DFT results

Mg5Hg3 [P63/mcm], neutral Mg vacancy (5-fold site), 32-atom cell by r²SCAN => mean outward NN displacement Δr around the defect -0.103 angstrom, displacement d_max of the most displaced host atom 0.199 angstrom
CrGaO3 [R3c], neutral Cr vacancy, 40-atom cell by r²SCAN => mean outward NN displacement Δr around the defect 0.151 angstrom, displacement d_max of the most displaced host atom 0.204 angstrom
BaPbS2O8 [Pmc2_1, #26], neutral O vacancy (site 6 of 6), 24-atom host supercell by PBE => mean outward NN displacement Δr around the defect -0.186 angstrom, displacement d_max of the most displaced host atom 0.314 angstrom
Zr2Nb3SiCN3 [Cm, #8], neutral Nb vacancy (5-fold site), 30-atom host supercell by PBEsol => mean outward NN displacement Δr around the defect 0.057 angstrom, displacement d_max of the most displaced host atom 0.339 angstrom
ordered CdS0.5Se0.5 [P3m1, #156], neutral Cd vacancy (site 2 of 6), 36-atom host supercell by PBEsol => mean outward NN displacement Δr around the defect -0.101 angstrom, displacement d_max of the most displaced host atom 0.334 angstrom
In2AlSb3 [P3m1], neutral In vacancy (site 1 of 2), 24-atom cell by PBEsol => mean outward NN displacement Δr around the defect -0.457 angstrom, displacement d_max of the most displaced host atom 0.513 angstrom
IrMoO5 [Amm2, #38], neutral O vacancy (next to 1 Ir and 1 Mo), +1.2% biaxial strain in the (001) plane of the ordered structure, 28-atom supercell by PBEsol => mean outward NN displacement Δr around the defect 0.038 angstrom, displacement d_max of the most displaced host atom 0.484 angstrom
EuGe2-type CaSi2, neutral Ca vacancy, 27-atom host supercell by PBEsol => mean outward NN displacement Δr around the defect -0.029 angstrom, displacement d_max of the most displaced host atom 0.038 angstrom